Computed values

* B1 InAs: r2SCAN-L (remark: doubtful) density of states within about 0.4 eV of the Fermi energy 0.541 states/eV per atom
* cubic CaMn3V4O12 [Im-3]: DFT (r2SCAN) density of states within about 0.4 eV of the Fermi energy 0.342 states/eV per atom, spin polarization near the Fermi level 99.96 %, maximum atom-resolved spin moment 3.738 Bohr magnetons
* triclinic Cd7SnS2Se6 [P1], neutral V_Cd center (site 5 of 7), 32-atom cell: DFT (PBEsol) density of states within about 0.4 eV of the Fermi energy 0.182 states/eV per atom
* monoclinic Ti3AlC [C2/m], Au_Al center, 1 in 7: DFT-LDA density of states within about 0.4 eV of the Fermi energy 0.682 states/eV per atom